Computed values

Task: estimate the DD-RSH-CAM result for InAlO3 (R-3).
Answer: computed bandgap 5.8 eV

Q: What does DFT (PBEsol) give for monoclinic In₂C₃N₆ (C2/m)?
A: The computed bandgap is 1.1 eV.

Q: What does ωB97X give for Au4H4SeS3 (Cm) (-0.8% biaxial strain in the (100) plane)?
A: The computed bandgap is 6.5 eV.

Q: What does hybrid DFT (HSE06) give for hexagonal NbMoRuC (P6̄m2)?
A: The computed bandgap is 0.0 eV.

Q: What does PBEsol+SOC give for tetragonal VPd₂Cu (P4/mmm)?
A: The computed bandgap is 0.0 eV.

Task: estimate the DFT (PBEsol) result for tetragonal AgIn₂BiS₂ (I4̄m2).
Answer: computed bandgap 0.0 eV

Task: estimate the DFT (PBEsol) result for MoSi2-type Cr₂Al (+2% uniaxial deformation along [100], cell otherwise fixed).
Answer: computed bandgap 0.0 eV

Task: estimate the DFT (PBEsol) result for PdSbAs (Pmn21) (-0.8% biaxial strain in the (001) plane).
Answer: computed bandgap 0.0 eV